First-principles data

Calculations on CsNdF4 [P4/mmm] with r2SCAN yield an in-plane (ab) electron effective mass of 0.71 m₀ and an electron m* (∥ c) of 1.2 m₀.
Calculations on KAgNiCl₆ [P312, #149] with r2SCAN+U+rVV10 yield an in-plane (ab) electron effective mass of 8.0 m₀.
Calculations on BaCdOSe [P6₃mc, #186] with r2SCAN+rVV10 yield an in-plane (ab) electron effective mass of 0.19 m₀ and an electron m* (∥ c) of 0.40 m₀.
With r2SCAN+rVV10, we obtain for Tl₂Sc₂ZrSe₆ [C2/m, #12] an electron effective mass m_e* along the b direction of 0.54 m₀, an electron effective mass m_e* along the a direction of 0.75 m₀ and an effective electron mass along c* of 4.3 m₀.
Calculations on Cs2TaBr4F2 [C2/m] with r2SCAN+rVV10 yield an electron effective mass m_e* along the b direction of 13 m₀ and an electron effective mass m_e* along the a direction of 15 m₀.
Calculations on C₁₂H₃₂N₂O₉ [C2, #5] with r2SCAN+rVV10 yield an electron effective mass at 17° from the c axis of 2.6 m₀, a m_n* at 17° to the bc-plane normal of 4.0 m₀ and an electron effective mass m_e* along the b direction of 10 m₀.
Calculations on Rb₃CeBi₂S₆ [C2/m, #12] with r2SCAN+rVV10 yield an effective mass of electrons at an angle of 2° to the crystallographic a axis of 0.65 m₀, an electron effective mass m_e* along the b direction of 0.72 m₀ and a conduction-band effective mass at 2° from the normal to the (001) plane of 10 m₀.
Calculations on Mn₃Fe₂V(PO₄)₆ [P1, #1] with r2SCAN+U yield an electron mass 3° off the [1−10] direction of 0.90 m₀, an electron mass 5° off the [110] direction of 1.1 m₀ and a conduction-band effective mass at 2° from the normal to the (001) plane of 31 m₀.